Compound; Space group; Functional; Electron effective mass m_e* along the b direction [m₀]; Electron effective mass along an axis tilted 13 degrees from [101̄] [m₀]
triclinic FrCuCl₆; P1̄; r2SCAN+rVV10; 2.5; 38